Computed values

In at the Ta position adjacent to a Ta monovacancy (InTa–VTa) in θ-TaN (at the global minimum of its migration energy profile) was studied in RPBE (remark: a rival form or path lies close; not checked against measurements), where its relaxation volume equals 1.1 Å³.

Within HSE, He at an interstitial site (He_i) in monoclinic HfO2 (at the global minimum of its migration energy profile) (remark: not checked against measurements) is found to have a defect relaxation volume for q = 0 of 2.3 Å³.

Within r²SCAN, a substitutional Nb atom (NbC) in cubic diamond (C) (lowest formation energy configuration for each q) is found to have a relaxation volume at charge -1, Fermi level at the top of the valence band of 15.8 Å³, a defect relaxation volume in charge state -1 at E_F = E_CBM of 15.0 Å³, a slope of defect formation energy vs. (001) biaxial tensile strain, charge state -1, Fermi level at VBM of -794 meV/% and a linear coefficient of E_f(ε) for uniaxial stress in the [110] direction, ε > 0 in tension, charge state -1, ε_F at the VBM of -392 meV/%.

P at the Ni position (PNi) in NiSi2 (Fm-3m) was studied in r²SCAN (remark: not checked against measurements), where its relaxation volume equals 9.5 Å³, its formation energy sensitivity to equibiaxial tensile strain in the (001) plane, ∂E_form/∂ε equals -59 meV/% and its formation energy change per unit tensile strain under [100] uniaxial stress equals -17 meV/%.

Within DD-r²SCAN, F at the O position adjacent to H at an interstitial site (F_O–H_i) in beta-Ga2O3 (C2/m) (lowest formation energy configuration for each q) (remark: the pair may not be bound; not checked against measurements) is found to have a relaxation volume at charge +2, Fermi level at the top of the valence band of 4.0 Å³, a defect relaxation volume in charge state +2 at E_F = E_CBM of 18.3 Å³, a slope of defect formation energy vs. (001) biaxial tensile strain, charge state +2, Fermi level at VBM of -60 meV/% and a linear coefficient of E_f(ε) for uniaxial stress in the [100] direction, ε > 0 in tension, charge state +2, ε_F at the VBM of -3 meV/%.

Within r²SCAN, F at an interstitial site (F_i) in InGaZnO4 (P2/m) (ordered-cation model, ground-state structure for each q) (remark: the same atoms are lower as another defect; not checked against measurements) is found to have a relaxation volume at charge +1, Fermi level at the top of the valence band of 10.2 Å³ and a defect relaxation volume in charge state +1 at E_F = E_CBM of 13.4 Å³.

Ti at an interstitial site (Ti_i) in beta-Si3N4 (at the global minimum of its migration energy profile) was studied in GGA-PBEsol (remark: not checked against measurements), where its relaxation volume at charge +2, Fermi level at the top of the valence band equals 2.3 Å³ and its defect relaxation volume in charge state +2 at E_F = E_CBM equals 6.6 Å³.

A substitutional Ge atom adjacent to a lattice vacancy (GeTi–VTi) in alpha-Ti (P63/mmc) (at the global minimum of its migration energy profile) was studied in RPBE (remark: a rival form or path lies close; the same calculation in PBEsol missed its lab check), where its relaxation volume equals -11.4 Å³.

Within r²SCAN, interstitial H (H_i) diffusion in ZrB2 (P6/mmm) (highest TS for 2D diffusion in the (001) plane, H coordination: 2 B) (remark: rough, from a coarse k-mesh) is found to have a relaxation volume of 2.7 Å³.

A substitutional P atom (PMo) in Mo was studied in RPBE (remark: the same calculation in PBEsol missed its lab check), where its relaxation volume equals -4.5 Å³, its formation energy sensitivity to equibiaxial tensile strain in the (110) plane, ∂E_form/∂ε equals 77 meV/% and its formation energy change per unit tensile strain under [100] uniaxial stress equals 35 meV/%.

Ga at an interstitial site (Ga_i) in HfSiO4 (I41/amd) (at the global minimum of its migration energy profile) was studied in GGA-PBEsol (remark: not checked against measurements), where its relaxation volume at charge +3, Fermi level at the top of the valence band equals 11.1 Å³ and its defect relaxation volume in charge state +3 at E_F = E_CBM equals 22.1 Å³.

Within DD-r²SCAN, Fe on Al's site in alpha-Al2O3 (R-3c) (in its lowest form at each charge) (remark: not checked against measurements) is found to have a defect relaxation volume for q = 0 of 4.3 Å³.

Si at the Ga position adjacent to H at an interstitial site (Si_Ga–H_i) in GaN (lowest formation energy configuration for each q) was studied in r²SCAN (remark: the pair may not be bound; not checked against measurements), where its relaxation volume at charge +2, Fermi level at the top of the valence band equals 3.2 Å³, its defect relaxation volume in charge state +2 at E_F = E_CBM equals 14.6 Å³, its slope of defect formation energy vs. (001) biaxial tensile strain, charge state +2, Fermi level at VBM equals -78 meV/%, its strain derivative of the defect formation energy for uniaxial stress along [100] (tensile strain positive), charge state +2, E_F at the VBM, minimum over defect orientations equals -29 meV/% and its formation energy change per unit tensile strain under [100] uniaxial stress, highest value over orientations, q = +2, E_F at the valence band maximum equals -22 meV/%.

A substitutional Sb atom adjacent to H at an interstitial site (Sb_Si–H_i) in Si (lowest formation energy configuration for each q) was studied in HSE (remark: the pair may not be bound), where its relaxation volume at charge +2, Fermi level at the top of the valence band equals 20.9 Å³, its defect relaxation volume in charge state +2 at E_F = E_CBM equals 15.3 Å³, its biaxial strain coefficient of the defect formation energy ((001) plane, tensile positive), lowest value over all orientations, charge state +2, Fermi energy at the valence-band edge equals -163 meV/%, its maximum dE_f/dε over defect orientations for biaxial tensile strain in the (001) plane, q = +2, E_F at the VBM equals -158 meV/%, its strain derivative of the defect formation energy for uniaxial stress along [110] (tensile strain positive), charge state +2, E_F at the VBM, minimum over defect orientations equals -92 meV/% and its formation energy change per unit tensile strain under [110] uniaxial stress, highest value over orientations, q = +2, E_F at the valence band maximum equals -61 meV/%.

Ag at the Ti position adjacent to a Ti monovacancy (AgTi–VTi) in C54-TiSi2 (at the global minimum of its migration energy profile) was studied in GGA-PBEsol (remark: a rival form or path lies close; not checked against measurements), where its relaxation volume equals -0.2 Å³.

Within HSE, Se at the O position (SeO) in m-ZrO2 (lowest formation energy configuration for each q) (remark: not checked against measurements) is found to have a relaxation volume at charge -1, Fermi level at the top of the valence band of 8.2 Å³ and a defect relaxation volume in charge state -1 at E_F = E_CBM of 8.8 Å³.